Calculated properties

[r²SCAN+rVV10] Se₂S (P2₁, #4): root-mean-square displacement of Se along one axis at 0 K = 0.051 Å, root-mean-square displacement of S along one axis at 0 K = 0.061 Å
[DFT (r2SCAN)] Cu₂CdSiTeSe₃ (Cm, #8): root-mean-square displacement of Cu along one axis at 0 K = 0.055 Å, root-mean-square displacement of Cd along one axis at 0 K = 0.047 Å, root-mean-square displacement of Si along one axis at 0 K = 0.049 Å, root-mean-square displacement of Te along one axis at 0 K = 0.039 Å, root-mean-square displacement of Se along one axis at 0 K = 0.043 Å
[r²SCAN+U] CuNi₂IrO₆ (R3, #146): root-mean-square displacement of Cu along one axis at 0 K = 0.039 Å, root-mean-square displacement of Ni along one axis at 0 K = 0.037 Å, root-mean-square displacement of Ir along one axis at 0 K = 0.025 Å, root-mean-square displacement of O along one axis at 0 K = 0.053 Å
[DFT (r2SCAN)] Ta₃P₆TeO₂₄ (R3, #146): root-mean-square displacement of Ta along one axis at 0 K = 0.029 Å, root-mean-square displacement of P along one axis at 0 K = 0.041 Å, root-mean-square displacement of Te along one axis at 0 K = 0.035 Å, root-mean-square displacement of O along one axis at 0 K = 0.065 Å
[DFT (r2SCAN)] BaAg₂VS₄ (I222, #23): root-mean-square displacement of Ag along one axis at 0 K = 0.056 Å, root-mean-square displacement of Ba along one axis at 0 K = 0.044 Å, root-mean-square displacement of V along one axis at 0 K = 0.048 Å, root-mean-square displacement of S along one axis at 0 K = 0.059 Å
[DFT (r2SCAN)] ZnGa₂SeS₃ (P1, #1): root-mean-square displacement of Zn along one axis at 0 K = 0.048 Å, root-mean-square displacement of Ga along one axis at 0 K = 0.043 Å, root-mean-square displacement of Se along one axis at 0 K = 0.042 Å, root-mean-square displacement of S along one axis at 0 K = 0.051 Å
[DFT (r2SCAN)] SmMoO4Cl (C2/m): root-mean-square displacement of Sm along one axis at 0 K = 0.033 Å, root-mean-square displacement of Mo along one axis at 0 K = 0.035 Å, root-mean-square displacement of O along one axis at 0 K = 0.066 Å, root-mean-square displacement of Cl along one axis at 0 K = 0.064 Å
[DFT (r2SCAN)] Sr₂YGaS₅ (Cmc2₁, #36): root-mean-square displacement of Sr along one axis at 0 K = 0.045 Å, root-mean-square displacement of Y along one axis at 0 K = 0.040 Å, root-mean-square displacement of Ga along one axis at 0 K = 0.044 Å, root-mean-square displacement of S along one axis at 0 K = 0.053 Å
[r²SCAN+rVV10] MnRuSe₂ (P4̄m2, #115): root-mean-square displacement of Mn along one axis at 0 K = 0.044 Å, root-mean-square displacement of Ru along one axis at 0 K = 0.038 Å, root-mean-square displacement of Se along one axis at 0 K = 0.043 Å
[r²SCAN+rVV10] HfGeS4 (Cmc21): root-mean-square displacement of Hf along one axis at 0 K = 0.031 Å, root-mean-square displacement of Ge along one axis at 0 K = 0.042 Å, root-mean-square displacement of S along one axis at 0 K = 0.051 Å
[DFT (r2SCAN)] RbPbIO6 (P6322): root-mean-square displacement of Rb along one axis at 0 K = 0.053 Å, root-mean-square displacement of Pb along one axis at 0 K = 0.033 Å, root-mean-square displacement of I along one axis at 0 K = 0.034 Å, root-mean-square displacement of O along one axis at 0 K = 0.061 Å
[r²SCAN+rVV10] Cd₄BeSe₅ (I4̄, #82): root-mean-square displacement of Cd along one axis at 0 K = 0.047 Å, root-mean-square displacement of Be along one axis at 0 K = 0.071 Å, root-mean-square displacement of Se along one axis at 0 K = 0.044 Å
[r²SCAN+rVV10] Mg2CdSe3 (Cc): root-mean-square displacement of Mg along one axis at 0 K = 0.061 Å, root-mean-square displacement of Cd along one axis at 0 K = 0.047 Å, root-mean-square displacement of Se along one axis at 0 K = 0.046 Å
[DFT (r2SCAN)] ordered Ge₀.₅Si₀.₅S₂ (I4̄, #82): root-mean-square displacement of Ge along one axis at 0 K = 0.042 Å, root-mean-square displacement of Si along one axis at 0 K = 0.049 Å, root-mean-square displacement of S along one axis at 0 K = 0.055 Å
[DFT (r2SCAN)] PdSi₄P₄ (P1, #1): root-mean-square displacement of Pd along one axis at 0 K = 0.037 Å, root-mean-square displacement of Si along one axis at 0 K = 0.049 Å, root-mean-square displacement of P along one axis at 0 K = 0.047 Å
[r²SCAN+rVV10] Ca₂GaSbSe₅ (Cmc2₁, #36): root-mean-square displacement of Ca along one axis at 0 K = 0.059 Å, root-mean-square displacement of Ga along one axis at 0 K = 0.044 Å, root-mean-square displacement of Sb along one axis at 0 K = 0.041 Å, root-mean-square displacement of Se along one axis at 0 K = 0.045 Å
[r²SCAN+rVV10] Sr₂GaAlSe₅ (Cmc2₁, #36): root-mean-square displacement of Sr along one axis at 0 K = 0.045 Å, root-mean-square displacement of Ga along one axis at 0 K = 0.043 Å, root-mean-square displacement of Al along one axis at 0 K = 0.057 Å, root-mean-square displacement of Se along one axis at 0 K = 0.045 Å
[DFT (r2SCAN)] YScSi2O7 (C2): root-mean-square displacement of Y along one axis at 0 K = 0.036 Å, root-mean-square displacement of Sc along one axis at 0 K = 0.040 Å, root-mean-square displacement of Si along one axis at 0 K = 0.040 Å, root-mean-square displacement of O along one axis at 0 K = 0.056 Å
[DFT (r2SCAN)] Ag₂In₂GeO₆ (C2/m, #12): root-mean-square displacement of Ag along one axis at 0 K = 0.047 Å, root-mean-square displacement of In along one axis at 0 K = 0.035 Å, root-mean-square displacement of Ge along one axis at 0 K = 0.035 Å, root-mean-square displacement of O along one axis at 0 K = 0.053 Å
[DFT (r2SCAN)] AgCuF₆ (P312, #149): root-mean-square displacement of Ag along one axis at 0 K = 0.034 Å, root-mean-square displacement of Cu along one axis at 0 K = 0.038 Å, root-mean-square displacement of F along one axis at 0 K = 0.062 Å
[DFT (r2SCAN)] Ba₄Ir₆O₁₉ (I23, #197): root-mean-square displacement of Ba along one axis at 0 K = 0.038 Å, root-mean-square displacement of Ir along one axis at 0 K = 0.025 Å, root-mean-square displacement of O along one axis at 0 K = 0.055 Å
[DFT (r2SCAN)] K₂Zn₂Si₈O₁₉ (C2, #5): root-mean-square displacement of K along one axis at 0 K = 0.063 Å, root-mean-square displacement of Zn along one axis at 0 K = 0.043 Å, root-mean-square displacement of Si along one axis at 0 K = 0.043 Å, root-mean-square displacement of O along one axis at 0 K = 0.063 Å
[DFT (r2SCAN)] NaBiCu₂F₈ (I422, #97): root-mean-square displacement of Na along one axis at 0 K = 0.067 Å, root-mean-square displacement of Bi along one axis at 0 K = 0.032 Å, root-mean-square displacement of Cu along one axis at 0 K = 0.045 Å, root-mean-square displacement of F along one axis at 0 K = 0.067 Å
[DFT (r2SCAN)] AgGaSeS (Cc): root-mean-square displacement of Ag along one axis at 0 K = 0.055 Å, root-mean-square displacement of Ga along one axis at 0 K = 0.045 Å, root-mean-square displacement of Se along one axis at 0 K = 0.045 Å, root-mean-square displacement of S along one axis at 0 K = 0.053 Å